Computed values

compound	system	theory	remark	Arrhenius activation energy of desorption of the gaseous product (250 °C) [eV]	log10 of the rate constant of desorption of the gaseous product in s⁻¹ (250 °C)
a-Si₃N₄ (F: 4.3 nm⁻², NH: 4.3 nm⁻²)	reaction Mo(CO)6 → Mo(CO)5* + CO, 1.16 nm² supercell, gas pressure 10 Pa	transition-state theory on optB88-vdW//r2SCAN+rVV10	not checked against measurements; its edge-sharing tetrahedra may be unusually reactive; one patch of a glass that a learned potential made; the slab has a lower form	0.21	12.4
methylated a-SiO₂ (SiOCH model) with 2.8 Si-CH₃ and 1.4 OH per nm²	reaction O-H* + CoCp(CO)2 → O-Co(CO)2* + CpH (CoCp(CO)2 = dicarbonyl(cyclopentadienyl)cobalt), 1.45 nm² supercell, gas pressure 10 Pa	transition-state theory on HSE06-D3(BJ)//r2SCAN+rVV10	not checked against measurements; a structure isn't fully relaxed; one patch of a glass that a learned potential made; the slab may have a lower form	0.59	11.6